DFT results

AgBS$_2$ (space group I-42d, no. 122); TPSSh; calculated smallest valence-to-conduction band gap at the same k-point 2.895 eV
high-temperature tetragonal NbPO$_5$, +1.6% biaxial (100) strain at constant perpendicular cell length; HSE06; calculated smallest valence-to-conduction band gap at the same k-point 5.169 eV; energy relative to the unstrained structure 4.356 meV/atom; half-trace of the in-plane stress tensor (compression negative) 3.410 GPa
MgCd$_5$S$_6$ (space group Cm, no. 8), (010) in-plane biaxial strain of -3.6%; HSE06; calculated smallest valence-to-conduction band gap at the same k-point 2.363 eV
MgCd$_3$Te$_4$ (space group C2/m, no. 12); HSE06 (remark: doubtful: the cells may differ in a second way, such as a distortion that only some of them made, so their differences needn't come from the stated change); calculated smallest valence-to-conduction band gap at the same k-point 0.578 eV
BaHfAs$_2$O$_8$ (space group C2/m, no. 12); HSE06; calculated smallest valence-to-conduction band gap at the same k-point 6.156 eV
LaCu$_2$InO$_4$ (space group P-3m1, no. 164), (0001) in-plane biaxial strain of +1.5%; HISS+SOC; calculated smallest valence-to-conduction band gap at the same k-point 3.103 eV; energy relative to the unstrained structure 4.002 meV/atom; half-trace of the in-plane stress tensor (compression negative) 2.663 GPa
hexagonal La2O3 (space group P-3m1), +1.5% uniaxial strain along [1-100], other dimensions held; r²SCAN0; calculated smallest valence-to-conduction band gap at the same k-point 6.495 eV; energy relative to the unstrained structure 2.169 meV/atom; uniaxial stress (tension positive) 3.228 GPa [measured: La2O3 (C-form, Ia-3): optical gap 5.6 eV (film, onset of strong absorption, UV absorption edge)]
Cd2SnSiP4 (space group I-4), on the lattice of Hg2SnSiP4; HSE06; calculated smallest valence-to-conduction band gap at the same k-point 1.996 eV
β-BaHfP$_2$O$_8$, (0001) in-plane biaxial strain of -1.5%; r²SCAN+rVV10; calculated smallest valence-to-conduction band gap at the same k-point 5.162 eV
CsGaS$_2$ (space group R-3m, no. 166); HSE06; calculated smallest valence-to-conduction band gap at the same k-point 2.788 eV
3R-WS$_2$, strained +3.6% in shear between [11-20] and [1-100]; HSEsol; calculated smallest valence-to-conduction band gap at the same k-point 2.405 eV [measured: unstrained WS2 (3R, R3m): smallest direct gap 2.06 eV (77 K, A exciton transition energy, exciton binding not added)]
Ba3B2Sn3O12 (space group P-62m); DSH; calculated smallest valence-to-conduction band gap at the same k-point 6.051 eV
AlPS$_4$ (space group I-4, no. 82), (001) in-plane biaxial strain of -1%; HSE06; calculated smallest valence-to-conduction band gap at the same k-point 3.848 eV
NbVO$_5$ (space group Pmn2$_1$, no. 31), (001) in-plane biaxial strain of +0.8%; DSH; calculated smallest valence-to-conduction band gap at the same k-point 4.747 eV
CsRbTl2Hg2S4 (space group P2), +0.5% biaxial strain in the (001) plane; mTASK; calculated smallest valence-to-conduction band gap at the same k-point 3.456 eV
VF$_5$ (space group P4/n, no. 85), at 3 GPa; GW (G₀W₀@PBEsol); calculated smallest valence-to-conduction band gap at the same k-point 7.273 eV
K2N3I (space group P4/mbm); HSE06; calculated smallest valence-to-conduction band gap at the same k-point 5.210 eV
CsAgMgTe$_2$ (space group I-4m2, no. 119); B3LYP; calculated smallest valence-to-conduction band gap at the same k-point 2.918 eV
wurtzite InN (space group P63mc), +4.5% shear strain between [1-100] and [0001]; HSE06; calculated smallest valence-to-conduction band gap at the same k-point 0.604 eV [measured: unstrained InN (P63mc): band gap 0.7 eV (approximate)]
SrSc$_2$Se$_4$ (space group Fd-3m, no. 227), same cell size and shape as SrLu$_2$Se$_4$; HSE06; calculated smallest valence-to-conduction band gap at the same k-point 2.712 eV
RbAgBr$_2$ (space group R-3m, no. 166); evGW0@r²SCAN; calculated smallest valence-to-conduction band gap at the same k-point 4.597 eV
BaTiO$_3$ (space group Amm2, no. 38), strained +1.5% in shear between [010] and [001]; HSE06; calculated smallest valence-to-conduction band gap at the same k-point 4.132 eV [measured: unstrained BaTiO3 (P4mm): smallest direct gap 3.05 eV (298 K, optical absorption)]
KF (space group Fm-3m, no. 225), +1.6% biaxial (111) strain at constant perpendicular cell length; DD-RSH-CAM; calculated smallest valence-to-conduction band gap at the same k-point 12.36 eV [measured: unstrained KF (NaCl structure, Fm-3m): band gap 11.0 eV (approximate value)]
AuIrS$_2$ (space group R-3m, no. 166), [0001] axis strained by +2%, remaining dimensions unchanged; RS-DDH; calculated smallest valence-to-conduction band gap at the same k-point 2.013 eV